Computed values

Within PBEsol on HSE06 geometries, Zn replacing La in hexagonal lanthanum sesquioxide [P-3m1, trigonal] (charge -2, spin 1/2, about Cs symmetry, nucleus: La with 7 O at 2.34 to 2.76 Å, 6.16 Å from the atom with the most spin) (remark: this charge is never the stable one; the isotropic part lacks core polarization) is found to have an isotropic HFCC for lanthanum-139 of 33.7 MHz and a b(¹³⁹La) (A∥ = a_iso + 2b) of 0.18 MHz.